Computed values

DFT-r2SCAN predicts that a Li_i center in C [Fd-3m] (q = -1) has a minimum lithium–carbon separation r_min of 1.61 angstrom, a bond-stretching force constant k between Li and its nearest C neighbor of 17.3 eV/Å², a Li–C distance to the 2nd nearest C atom of 1.64 angstrom, a k_stretch(Li–C) for the 2nd closest C atom to Li of 16.5 eV/Å², a d(Li–C) for the 3rd–5th nearest C atoms of 1.74 angstrom and a k_stretch(Li–C) for the 3rd–5th nearest C of 10.3 eV/Å².